Q: What does mTASK give for an atomically thin sheet of niobium oxide dibromide (NbOBr<sub>2</sub>) (C2) (layer count 1)?
A: The ionization energy is 5.90 eV.

Q: What does PBEsol give for Ta<sub>3</sub>NbCo<sub>8</sub>Al<sub>4</sub> (Pm-3m)?
A: The density of states within about 0.4 eV of the Fermi level is 0.536 states/eV per atom, the spin polarisation near the Fermi level is 2.96 %, the largest spin moment on one atom is 0.985 μB, the magnetocrystalline anisotropy (positive for an easy axis) is 0.000 meV/atom, the magnetocrystalline anisotropy per volume (positive for an easy axis) is 0.000 MJ/m³ and the orbital moment of the most magnetic element is 0.048 μB.

Q: What does r2SCAN give for a neutral interstitial Cu atom in Mn<sub>2</sub>CrGeS<sub>6</sub> (R3) (calculated in a cell of 30 atoms)?
A: The largest shift of a host atom is 0.168 Å.

Task: estimate the SCAN result for Ga<sub>2</sub>AlNAs<sub>2</sub> (P3m1).
Answer: density of states within about 0.4 eV of the Fermi level 0.077 states/eV per atom